DFT results

BiSbSe3 (R3m, No. 160) by PET-OMat-S+D3(BJ) (machine-learned potential) => G_VRH 19.34 GPa, E_VRH 49.84 GPa, elastic modulus C11 76.98 GPa, elastic modulus C12 24.88 GPa, elastic modulus C13 26.59 GPa, elastic modulus C33 49.66 GPa
Al2NP (R3m) by SevenNet-l3i5+D3(BJ) (machine-learned potential) => G_VRH 35.75 GPa, E_VRH 96.80 GPa, elastic modulus C11 184.0 GPa, elastic modulus C12 99.60 GPa, elastic modulus C13 60.45 GPa, elastic modulus C33 186.9 GPa
MgBe3O4 (Cm, No. 8) by MACE-MPA-0 (machine-learned potential) => G_VRH 82.84 GPa, E_VRH 214.1 GPa
RuNiSi2 (P2_1, No. 4) by MACE-MPA-0 (machine-learned potential) => G_VRH 85.29 GPa, E_VRH 223.9 GPa, Poisson's ratio from the Hill-averaged bulk and shear moduli 0.312, longitudinal wave velocity of the polycrystalline aggregate 6.517 km/s, transverse elastic wave velocity in the polycrystal 3.403 km/s, Debye temperature from elastic constants 492.8 K
RhCo2 (P-3m1, No. 164) by SevenNet-0 (machine-learned potential) => G_VRH 68.28 GPa, E_VRH 185.2 GPa, elastic modulus C11 353.2 GPa, elastic modulus C12 162.7 GPa, elastic modulus C13 141.7 GPa, elastic modulus C33 335.9 GPa
Cs2BrI (P4/mmm, No. 123) by PBEsol => G_VRH 8.53 GPa, E_VRH 21.35 GPa, elastic modulus C11 28.19 GPa, elastic modulus C12 7.14 GPa, elastic modulus C13 7.45 GPa
Al4HfZrC5 (R3m, No. 160) by PET-MAD-S 1.6 (machine-learned potential) => G_VRH 139.9 GPa, E_VRH 332.4 GPa, maximum zone-centre phonon frequency ω_max of the modelled cell 845.4 1/cm, Al4Zr2C5–Al4Hf2C5 mixing energy (R-3m endmembers as reference) -0.022 meV per atom
TiCuAl4 (I4/mmm) by PET-OMAD-S (machine-learned potential) => G_VRH 37.31 GPa, E_VRH 97.03 GPa, elastic modulus C11 91.95 GPa, elastic modulus C12 73.77 GPa, elastic modulus C13 58.49 GPa, elastic modulus C33 182.1 GPa
Ag4Bi4Se7S (R3m) by PET-OMat-S (machine-learned potential) => G_VRH 16.80 GPa, E_VRH 45.73 GPa, maximum zone-centre phonon frequency ω_max of the modelled cell 181.3 1/cm, AgBiSe2–AgBiS2 mixing energy (R-3m endmembers as reference) 1.987 meV per atom, Poisson's ratio from the Hill-averaged bulk and shear moduli 0.361, longitudinal wave velocity of the polycrystalline aggregate 3.163 km/s
In4B4N4As3P (P3m1) by PET-OMat-S (machine-learned potential) => G_VRH 68.03 GPa, E_VRH 169.3 GPa, elastic modulus C11 211.1 GPa, elastic modulus C12 62.43 GPa, elastic modulus C13 39.83 GPa, elastic modulus C33 292.6 GPa
Pt8Si3Ge (I4/mmm) by PET-OMat-S (machine-learned potential) => G_VRH 58.32 GPa, E_VRH 159.1 GPa, elastic modulus C11 351.3 GPa, elastic modulus C12 106.3 GPa, elastic modulus C13 157.2 GPa, elastic modulus C33 231.1 GPa
Zn3SeTe2 (Imm2) by Stillinger-Weber (force field) => G_VRH 28.26 GPa, E_VRH 74.62 GPa
Zr2TaRuO8 (Imm2) by SevenNet-0 (machine-learned potential) => G_VRH 61.69 GPa, E_VRH 167.2 GPa, maximum zone-centre phonon frequency ω_max of the modelled cell 702.5 1/cm, Poisson's ratio from the Hill-averaged bulk and shear moduli 0.355, longitudinal wave velocity of the polycrystalline aggregate 6.456 km/s, transverse elastic wave velocity in the polycrystal 3.061 km/s
Y2Sc3AlN6 (Cm, No. 8) by PET-OMat-S (machine-learned potential) => G_VRH 108.4 GPa, E_VRH 267.0 GPa, Poisson's ratio from the Hill-averaged bulk and shear moduli 0.231, longitudinal wave velocity of the polycrystalline aggregate 8.064 km/s, transverse elastic wave velocity in the polycrystal 4.767 km/s, Debye temperature from elastic constants 681.3 K
In4AlPAs4 (R3m, No. 160) by PBE => G_VRH 28.37 GPa, E_VRH 72.29 GPa, elastic modulus C11 96.22 GPa, elastic modulus C12 34.71 GPa, elastic modulus C13 28.50 GPa, elastic modulus C33 104.4 GPa
In2GaAl2Sb5 (R3m, No. 160) by PET-OMat-S (machine-learned potential) => G_VRH 22.52 GPa, E_VRH 57.31 GPa, elastic modulus C11 75.49 GPa, elastic modulus C12 27.51 GPa, elastic modulus C13 22.09 GPa, elastic modulus C33 83.25 GPa
CdTlIn3As4Se (R3m) by MACE-MPA-0+D3(BJ) (machine-learned potential) => G_VRH 16.11 GPa, E_VRH 44.00 GPa, elastic modulus C11 81.93 GPa, elastic modulus C12 43.42 GPa, elastic modulus C13 37.53 GPa, elastic modulus C33 88.38 GPa
Zn3CdHg2S6 (P1, No. 1) by Stillinger-Weber (force field) => G_VRH 25.13 GPa, E_VRH 67.38 GPa, maximum zone-centre phonon frequency ω_max of the modelled cell 449.6 1/cm, ZnHgS2–ZnCdS2 mixing energy (Cm endmembers as reference) -0.041 meV per atom, Poisson's ratio from the Hill-averaged bulk and shear moduli 0.341, longitudinal wave velocity of the polycrystalline aggregate 4.309 km/s
PtNiCu2 (Pmm2, No. 25) by EAM (force field) => G_VRH 57.37 GPa, E_VRH 154.7 GPa, Poisson's ratio from the Hill-averaged bulk and shear moduli 0.349, longitudinal wave velocity of the polycrystalline aggregate 4.286 km/s, transverse elastic wave velocity in the polycrystal 2.066 km/s, Debye temperature from elastic constants 304.0 K
W5Re2 (C2/m) by EAM (force field) => G_VRH 199.1 GPa, E_VRH 517.0 GPa
La2PdPt3Ga3Al3 (P3m1, No. 156) by PET-MAD-S 1.6 (machine-learned potential) => G_VRH 52.58 GPa, E_VRH 135.1 GPa, maximum zone-centre phonon frequency ω_max of the modelled cell 402.6 1/cm, La2Pd4Ga3Al3–La2Pt4Ga3Al3 mixing energy (P6/mmm endmembers as reference) -5.392 meV per atom
Na2CoSnO4 (C2/m, No. 12) by CHGNet 0.3.0 (machine-learned potential) => G_VRH 24.36 GPa, E_VRH 65.83 GPa, Poisson's ratio from the Hill-averaged bulk and shear moduli 0.351, longitudinal wave velocity of the polycrystalline aggregate 4.591 km/s, transverse elastic wave velocity in the polycrystal 2.198 km/s, Debye temperature from elastic constants 322.9 K
Ta2WNbMo2C3N3 (Cm) by PET-OMat-S (machine-learned potential) => G_VRH 163.4 GPa, E_VRH 419.8 GPa, maximum zone-centre phonon frequency ω_max of the modelled cell 696.3 1/cm, Ta2WNb3C3N3–Ta2WMo3C3N3 mixing energy (P31m endmembers as reference) -4.968 meV per atom, Poisson's ratio from the Hill-averaged bulk and shear moduli 0.284, longitudinal wave velocity of the polycrystalline aggregate 6.750 km/s
ZnTe (F-43m) by PBEsol+D3(BJ)-ATM => G_VRH 24.57 GPa, E_VRH 64.20 GPa, elastic modulus C11 76.09 GPa, elastic modulus C12 44.89 GPa, elastic modulus C44 33.32 GPa, Poisson's ratio from the Hill-averaged bulk and shear moduli 0.306 [experiment: shear modulus = 23.5 GPa, Young's modulus = 61.1 GPa, C11 = 71.34 GPa (cubic, single crystal, 298 K), C12 = 40.7 GPa (300 K), C44 = 31.1 GPa (cubic, single crystal, 298 K), Poisson's ratio = 0.31]